When a free-standing (112) film of 6 cation layers cut from anatase (I41/amd) TiO2 (with 1 H2O taken up on each face per 29 Å² cell) is calculated with r²SCAN on r²SCAN+rVV10 geometries (remark: the same calculation in r2SCAN+rVV10 missed its lab check), the surface formation energy (mean of both faces, relative to the crystal and free H2O at 0 K) is 0.3 J/m² and the E<sub>ads</sub> per H<sub>2</sub>O on the clean slab (negative if exothermic) is -1.240 eV. We ran PBEsol ΔSCF on r²SCAN geometries on Zr<sub>Ga</sub> in wurtzite GaN (charge +1, atom: N with 3 Ga at 1.97 Å and 1 Zr at 2.06 Å, 2.1 Å from the defect) (remark: such values missed their lab check) and found that its N 1s core-level shift relative to the perfect crystal is 0.36 eV.